HSE06 hybrid DFT gives a Ru_i center in monoclinic HfO2 (No. 14) (charge +1, spin 1/2, about Ci symmetry, nucleus: O with 4 Hf at 2.15 to 2.28 Å, 2.67 Å from the atom with the most spin, mean of 2 alike) (remark: the sign means little, as η is near 1) a ¹⁷O quadrupolar coupling constant CQ of 1.12 MHz and an electric field gradient asymmetry parameter of 0.91.
r2SCAN on HSE06 geometries predicts that As_Si–F_O in alpha-quartz SiO2 (No. 154) (charge -1, spin 1/2, about C1 symmetry, nucleus: O with 2 Si at 1.60 to 1.61 Å, 3.45 Å from the atom with the most spin) (remark: this charge is never the stable one) has a ¹⁷O quadrupolar coupling constant CQ of -5.11 MHz and a Voronoi atomic spin population ρ of 0.019 electrons.